{"formula": "Si0.5Ge0.5(100)-(2×1), with one Cl on each dimer atom", "case": "O atom (bonded to 2 Si of the surface; O-surface Si 1.62 to 1.63 Å) of reacted O3 (split into 2 × O (on Si) and O (on Ge and Si)), coverage 0.82 per nm²", "xc": "r2SCAN on r2SCAN+rVV10 geometries", "remark": "one random arrangement of the alloy; other products may be lower", "Bader effective charge of oxygen in the ground state [e]": -1.62, "QTAIM charge of O in the presence of the core hole, including the hole's charge [e]": -0.94, "screening electrons gained by the adsorbate with the core hole (Bader count, which overstates charge transfer)": 0.35}
{"formula": "monoclinic zirconia", "case": "Ca_Zr-Ti_Zr pair, charge -2, atom: O with 1 Ti at 1.79 Å, 1 Zr at 2.16 Å and 1 Ca at 2.31 Å, 1.8 Å from the defect", "xc": "r2SCAN", "ground-state partial charge on oxygen from Bader analysis [e]": -1.18, "shift in the QTAIM atomic charge of O from its value in the defect-free crystal [e]": 0.12}
{"formula": "cubic yttrium oxide", "sg": "Ia-3, no. 206", "case": "Hf_Y-Zr_Y pair, charge 0, on the Y site with 6 O at 2.25 to 2.33 Å, atom: O with 1 Hf at 2.02 Å and 2 Y at 2.24 to 2.31 Å, 2.0 Å from the defect", "xc": "r2SCAN", "ground-state partial charge on oxygen from Bader analysis [e]": -1.40, "shift in the QTAIM atomic charge of O from its value in the defect-free crystal [e]": 0.07}
{"formula": "low-cristobalite SiO2 (101) facet terminated by single silanols at 4.9/nm²", "case": "surface O atom (bonded to Si, and to Sb of the adsorbate; 0.3 Å below the adsorbate-free surface's top heavy atom) beside the adsorbed product of the step O-Sb(OEt)2* + H2S → O-Sb(OEt)(SH)* + EtOH (earlier: Sb(OEt)3 binds at O-H and loses OEt as EtOH), surface coverage 0.61 nm⁻²", "xc": "r2SCAN on r2SCAN+rVV10 geometries", "remark": "the product may have lower forms", "Bader effective charge of oxygen in the ground state [e]": -1.47}
{"formula": "bixbyite indium oxide", "sg": "Ia-3, no. 206", "case": "Ti_In-O_i pair, q = -1, 6-fold coordinated In site, host In–O bond lengths 2.13–2.23 Å", "xc": "r2SCAN", "Q_O (Bader, single atom at r = 3.0 Å from the defect centre) [e]": -1.29, "Q_In (Bader, single atom at r = 3.0 Å from the defect centre) [e]": 1.95, "Q_O (Bader, single atom at r = 3.2 Å from the defect centre) [e]": -1.28, "Q_In (Bader, single atom at r = 3.2 Å from the defect centre) [e]": 1.93, "average net Bader charge of 2 oxygen atoms at a distance of 3.4 Å from the defect centre [e]": -1.27, "average net Bader charge of 2 oxygen atoms at a distance of 3.5 Å from the defect centre [e]": -1.27}
{"formula": "rutile germanium dioxide", "case": "Ga_Ge-Si_Ge pair, net charge -1 e", "xc": "r2SCAN", "average net Bader charge of 2 oxygen atoms at a distance of 1.2 Å from the defect centre [e]": -1.43, "average net Bader charge of 2 oxygen atoms at a distance of 2.3 Å from the defect centre [e]": -1.39, "average net Bader charge of 2 oxygen atoms at a distance of 2.4 Å from the defect centre [e]": -1.29, "average net Bader charge of 2 oxygen atoms at a distance of 3.0 Å from the defect centre [e]": -1.41, "average net Bader charge of 2 oxygen atoms at a distance of 3.2 Å from the defect centre [e]": -1.30, "average net Bader charge of 2 oxygen atoms at a distance of 3.6 Å from the defect centre [e]": -1.29}
{"formula": "p(2×2)-O/Ir(111) (0.25 ML, fcc hollow)", "case": "surface O atom (bonded to Ir, and to Si of the adsorbate; 0.8 Å above the adsorbate-free surface's top heavy atom) beside reacted SiMe2Cl2 (split into C2H6ClSi (on Ir and O) and Cl (on Ir)), surface coverage 0.98 nm⁻²", "xc": "r2SCAN on r2SCAN+rVV10 geometries", "remark": "other products may be lower", "Bader effective charge of oxygen in the ground state [e]": -1.33, "QTAIM charge of O in the presence of the core hole, including the hole's charge [e]": -0.84}
{"formula": "HfZrO4", "sg": "Pc", "case": "Al on Zr's site next to Y on Hf's site, polar orthorhombic phase, Hf and Zr in alternate (001) planes, charge -2, atom: O with 1 Al at 1.86 Å, 1 Zr at 2.09 Å and 1 Y at 2.30 Å, 1.9 Å from the defect", "xc": "r2SCAN", "ground-state partial charge on oxygen from Bader analysis [e]": -1.45, "shift in the QTAIM atomic charge of O from its value in the defect-free crystal [e]": -0.13}
{"formula": "A-type lanthanum oxide", "case": "Ge_La-V_O pair, q = -1, 4-fold coordinated O site, host O–La bond lengths 2.37–2.45 Å", "xc": "r2SCAN", "Q_O (Bader, single atom at r = 4.1 Å from the defect centre) [e]": -1.37, "Q_La (Bader, single atom at r = 4.3 Å from the defect centre) [e]": 2.06, "Q_O (Bader, single atom at r = 4.4 Å from the defect centre) [e]": -1.41, "Q_La (Bader, single atom at r = 5.2 Å from the defect centre) [e]": 2.08, "Q_La (Bader, single atom at r = 5.4 Å from the defect centre) [e]": 2.08}
{"formula": "rock-salt magnesium oxide", "case": "Tc_Mg defect, net charge -1 e", "xc": "r2SCAN", "average net Bader charge of 6 oxygen atoms at a distance of 2.2 Å from the defect centre [e]": -1.60, "average net Bader charge of 9 magnesium atoms at a distance of 2.9 Å from the defect centre [e]": 1.67, "average net Bader charge of 6 magnesium atoms at a distance of 4.2 Å from the defect centre [e]": 1.66}
{"formula": "amorphous SiO2 layer between (110)-oriented molybdenum electrodes with an additional 1.8 oxygen atoms per square nanometre", "case": "O atom (bonded to 1 Si at 1.57 Å and 1 La at 2.24 Å with an angle of 120°; bonded to the added La; 3.5 Å into the amorphous SiO2 from the electrode's outer plane) at La on Si's site (3.9 Å into the amorphous SiO2 from the electrode's outer plane) in a stack", "xc": "r2SCAN", "remark": "one small model of the interface; the stack has a lower, rebuilt form; includes a wider rearrangement of the stack; atoms move off their sites", "Bader atomic charge QB(O) in the electronic ground state [e]": -1.52, "change in the atom's electron count on creating its core hole, for bands within about 1 eV of the Fermi level": -0.01}
{"formula": "hafnium silicate", "sg": "I41/amd, no. 141", "case": "Sc_Hf defect, charge -1, atom: O with 1 Si at 1.61 Å, 1 Sc at 2.13 Å and 1 Hf at 2.21 Å, 2.1 Å from the defect", "xc": "r2SCAN", "ground-state partial charge on oxygen from Bader analysis [e]": -1.49, "shift in the QTAIM atomic charge of O from its value in the defect-free crystal [e]": -0.01}
{"formula": "hydroxylated anatase TiO2(001), with 4.7 terminal OH per nm²", "case": "surface O atom (bonded to 2 Ti, and to Zr of the adsorbate; 1.2 Å below the adsorbate-free surface's top heavy atom; one of 2 alike) beside intact adsorbed ZrCl4, coverage 0.78 per nm²", "xc": "r2SCAN on r2SCAN+rVV10 geometries", "remark": "the real surface's full reconstruction is left out", "Bader effective charge of oxygen in the ground state [e]": -1.21, "QTAIM charge of O in the presence of the core hole, including the hole's charge [e]": -0.79, "initial-state O 1s CLS range over like atoms (max − min) [eV]": 0.14}
{"formula": "clean rutile SnO2(110) surface", "case": "surface O atom (bonded to H and 2 Sn; level with the adsorbate-free surface's top heavy atom) beside reacted acetylacetone (enol) (split into C5H7O2 (on Sn) and H (on O)), surface coverage 0.78 nm⁻²", "xc": "r2SCAN on r2SCAN+rVV10 geometries", "remark": "other products may be lower", "Bader effective charge of oxygen in the ground state [e]": -1.28, "QTAIM charge of O in the presence of the core hole, including the hole's charge [e]": -0.84}
{"formula": "Al2O3 (amorphous, bare surface)", "case": "surface O atom (bonded to 2 Al, and to Al of the adsorbate; 0.3 Å below the adsorbate-free surface's top heavy atom) beside intact adsorbed AlCl3, surface coverage 0.90 nm⁻²", "xc": "r2SCAN on r2SCAN+rVV10 geometries", "remark": "one small patch, and a learned potential made the glass; partly dissociated, with a bond stretched by over 18%; a bond of the surface opens", "Bader effective charge of oxygen in the ground state [e]": -1.66, "QTAIM charge of O in the presence of the core hole, including the hole's charge [e]": -0.96}
{"formula": "hydroxylated monoclinic (-111) HfO2 with surface densities of 2.3 × 10¹⁴ cm⁻² terminal OH, 2.3 × 10¹⁴ cm⁻² bridging OH and 2.3 × 10¹⁴ cm⁻² H2O", "case": "surface O atom (bonded to H and Hf, and to Si of the adsorbate; accepting an H bond from O, donating an H bond to Cl; 0.1 Å above the adsorbate-free surface's top heavy atom) beside reacted Si2Cl6 (split into Cl4Si2 (on O) and 2 × Cl (on Hf)), surface coverage 0.76 nm⁻²", "xc": "r2SCAN on r2SCAN+rVV10 geometries", "remark": "other products may be lower", "Bader effective charge of oxygen in the ground state [e]": -1.47, "QTAIM charge of O in the presence of the core hole, including the hole's charge [e]": -0.92}